## Cd2Zn2SeTe3 in Pm, #6, neutral Cd-on-Zn antisite (CdZn) (next to 1 Se and 3 Te), supercell of 32 atoms
HSE06 results
calculated widest gap near the Fermi level: 1.663 eV
calculated gap between filled and empty levels: 1.663 eV

## Rb4IrO4 in C2/m
LDA results
remark: doubtful
calculated widest gap near the Fermi level: 0.222 eV

## CaInVF6 in P312, #149, neutral Xe interstitial (Xe_{i}), supercell of 27 atoms
MS-PBEl results
remark: doubtful
calculated widest gap near the Fermi level: 0.613 eV

## stannite silver zinc tin sulfide
vdW-DF2 results
calculated widest gap near the Fermi level: 0.384 eV
calculated gap between filled and empty levels: 0.384 eV